{"compound": "a-InGaZnO₄ (cooling rate 270 K/ps)", "system": "O atom (bonded to 2 Ga and 1 Zn; 3.68 Å from the defect) at an O vacancy (charge +2; the missing O was bonded to 2 Ga and 1 Zn; nearest metals Ga at 2.1 Å, Ga at 2.7 Å, Zn at 2.7 Å, Ga at 3.4 Å and Zn at 3.9 Å)", "method": "r2SCAN", "remark": "such values missed their lab check; a learned potential made the glass", "nuclear quadrupole coupling constant C_Q of ¹⁷O [MHz]": 4.42, "electric field gradient asymmetry parameter": 0.87}